## cubic CrIr7 in Fm-3m, No. 225, +3% (111) biaxial strain
GGA-PBEsol results
a-axis length: 7.737 Å
crystallographic density Dx: 20.07 g/cc
average nearest-neighbor distance: 2.696 Å
minimum distance from Cr to its nearest neighbors: 2.696 Å
longest Cr bond length in the first coordination shell: 2.775 Å
out-of-plane strain normal to (111): -1.424 %

## orthorhombic AlC2Hf7N2 in Pmm2, No. 25, under 8 GPa
r²SCAN results
a-axis length: 3.230 Å
lattice constant b: 7.493 Å
unit-cell edge length c: 7.271 Å
crystallographic density Dx: 12.54 g/cc
average nearest-neighbor distance: 2.153 Å
minimum distance from Hf to its nearest neighbors: 2.153 Å

## monoclinic C14H24N2NiO15P4 in C2/c, No. 15, -1% (001) biaxial strain
r²SCAN+rVV10 results
a-axis length: 18.43 Å
lattice constant b: 17.22 Å
unit-cell edge length c: 7.248 Å
crystallographic density Dx: 1.958 g/cc
average nearest-neighbor distance: 1.171 Å
minimum distance from N to its nearest neighbors: 1.331 Å

## monoclinic Hf2NbS8Sn in P2/m, No. 10, [001] axis strained uniaxially by -2%
r²SCAN+D3(BJ) results
a-axis length: 5.894 Å
lattice constant b: 3.574 Å
unit-cell edge length c: 12.28 Å
crystallographic density Dx: 5.299 g/cc
average nearest-neighbor distance: 2.505 Å
minimum distance from Nb to its nearest neighbors: 2.468 Å

## Hf2Zr2CN3 in R-3m
r²SCAN results
a-axis length: 3.240 Å
unit-cell edge length c: 31.81 Å
crystallographic density Dx: 10.22 g/cc
average nearest-neighbor distance: 2.263 Å

## orthorhombic Co7Ni5 in Pmm2, No. 25
GGA-PBEsol results
a-axis length: 2.445 Å
lattice constant b: 7.357 Å
unit-cell edge length c: 6.938 Å
crystallographic density Dx: 9.394 g/cc
average nearest-neighbor distance: 2.439 Å
minimum distance from Ni to its nearest neighbors: 2.441 Å

## orthorhombic Al3Cu12Ti in Fmm2, No. 42, [100] axis strained uniaxially by +0.5%
r²SCAN results
a-axis length: 8.475 Å
lattice constant b: 10.21 Å
unit-cell edge length c: 9.041 Å
crystallographic density Dx: 7.569 g/cc
average nearest-neighbor distance: 2.531 Å
minimum distance from Cu to its nearest neighbors: 2.504 Å

## monoclinic As2Sb2Te3 in Pm, No. 6, under 3 GPa
r²SCAN+D3(BJ) results
a-axis length: 7.083 Å
lattice constant b: 4.090 Å
unit-cell edge length c: 13.24 Å
crystallographic density Dx: 6.832 g/cc
average nearest-neighbor distance: 2.834 Å
minimum distance from As to its nearest neighbors: 2.720 Å

## tetragonal N2ScZr in P4/mmm, No. 123
r²SCAN results
a-axis length: 3.216 Å
unit-cell edge length c: 4.539 Å
crystallographic density Dx: 5.806 g/cc
average nearest-neighbor distance: 2.270 Å

## Sr5N2Se2 in C2/m, at 8 GPa
HSE results
a-axis length: 13.26 Å
lattice constant b: 5.034 Å
unit-cell edge length c: 7.412 Å
crystallographic density Dx: 4.985 g/cc
average nearest-neighbor distance: 2.553 Å
minimum distance from N to its nearest neighbors: 2.366 Å

## Y4STe5 in C2/m
GGA-PBEsol results
a-axis length: 18.31 Å
lattice constant b: 4.162 Å
unit-cell edge length c: 8.384 Å
crystallographic density Dx: 5.479 g/cc
average nearest-neighbor distance: 2.942 Å
conventional unit-cell parameter β: 103.4 degrees

## Sc2In2GaN5 in R3m, at 10 GPa
GGA-PBEsol results
a-axis length: 3.156 Å
unit-cell edge length c: 37.89 Å
crystallographic density Dx: 7.001 g/cc
average nearest-neighbor distance: 2.196 Å
minimum distance from Sc to its nearest neighbors: 2.193 Å
longest Sc bond length in the first coordination shell: 2.199 Å